{"formula": "reactant complex (RC) for the ligand-exchange reaction IrCl3 + Zn(C2H5)2 → Ir(C2H5)Cl2 + Zn(C2H5)Cl in the gas phase", "case": "S = 1", "xc": "ωB97X-D3(BJ)", "Ir–Cl separation for the bond that undergoes scission in the reaction [Å]": 2.32, "Mayer bond order (MBO) of the Ir–Cl bond cleaved during the reaction": 0.63, "Zn–C separation for the bond that undergoes scission in the reaction [Å]": 2.40, "Mayer bond order (MBO) of the Zn–C bond cleaved during the reaction": 0.33, "r(Ir–C) for the bond made in the reaction [Å]": 4.00, "Mayer bond order (MBO) of the Ir–C bond created during the reaction": 0.00}
{"formula": "gaseous IrCl3Br", "case": "name: bromotrichloroiridium", "xc": "ωB97X-D3(BJ)", "remark": "a ground state's spin is unsure", "r(Ir-Cl) (center to ligand) [Å]": 2.213, "R_Ir–Br [Å]": 2.347, "narrowest Br–Ir–Cl angle [°]": 92, "maximum Br–Ir–Cl valence angle [°]": 159, "narrowest Cl–Ir–Cl angle [°]": 92, "θ_max(Cl–Ir–Cl) [°]": 161}
{"formula": "gas-phase ligand-exchange reaction IrCl(CO)3 + Al(CH3)3 → Ir(CH3)(CO)3 + Al(CH3)2Cl", "xc": "ωB97X-D3(BJ)", "R_Ir–Cl (reacting bond in reactant 1) [Å]": 2.33, "Ir-Cl Mayer BO (reacting bond, reactant 1)": 0.75, "q(Ir) (Hirshfeld, reactant 1) [e]": 0.00, "R_Al–C (reacting bond in reactant 2) [Å]": 1.96, "MBO of the reacting Al–C bond in reactant 2": 1.05, "Hirshfeld partial charge on the Al atom of the second reactant [e]": 0.59}
{"formula": "the gas-phase silylation IrCl(CO)3 + Si2H6 → Ir(SiH3)(CO)3 + SiH3Cl", "xc": "ωB97X-D3(BJ)", "R_Ir–Cl (reacting bond in reactant 1) [Å]": 2.33, "Ir-Cl Mayer BO (reacting bond, reactant 1)": 0.75, "q(Ir) (Hirshfeld, reactant 1) [e]": 0.00, "length of the Si-Si bond of the second reactant that undergoes reaction [Å]": 2.33, "Mayer bond order of the reacting Si–Si bond in the second reactant": 0.95, "Hirshfeld partial charge on Si at the reaction site of the second reactant [e]": 0.2}
{"formula": "gas-phase ligand-exchange reaction IrH(CO)4 + AlCl3 → IrCl(CO)4 + AlHCl2", "xc": "ωB97X-D3(BJ)", "length of the newly formed Ir–Cl bond in the first product [Å]": 2.38, "MBO(Ir–Cl) for the new bond in the first product": 0.70, "Ir Hirshfeld charge (first product) [e]": 0.06, "new Al–H bond length in the second product [Å]": 1.56, "Al-H Mayer BO (bond formed, product 2)": 0.96, "Hirshfeld atomic charge of Al in the second reaction product [e]": 0.54}
{"formula": "gaseous IrCl3Br⁺", "case": "singlet, cation of: bromotrichloroiridium", "xc": "ωB97X-D3(BJ)", "r(Ir-Cl) (center to ligand) [Å]": 2.143, "R_Ir–Br [Å]": 2.286, "angle between the Ir–Br and Ir–Cl bonds [°]": 106, "angle Cl-Ir-Cl [°]": 113}
{"formula": "gaseous IrClBr⁺", "case": "quintet, cation of: bromochloroiridium", "xc": "ωB97X-D3(BJ)", "remark": "a ground state's spin is unsure", "R_Ir–Cl [Å]": 2.164, "R_Ir–Br [Å]": 2.286, "angle between the Ir–Br and Ir–Cl bonds [°]": 170}
{"formula": "gas-phase ligand-exchange reaction IrF6 + BCl3 → IrClF5 + BCl2F", "xc": "ωB97X-D3(BJ)", "length of the newly formed Ir–Cl bond in the first product [Å]": 2.19, "MBO(Ir–Cl) for the new bond in the first product": 1.17, "Ir Hirshfeld charge (first product) [e]": 0.78, "new B–F bond length in the second product [Å]": 1.32, "B-F Mayer BO (bond formed, product 2)": 1.27, "Hirshfeld atomic charge of B in the second reaction product [e]": 0.25}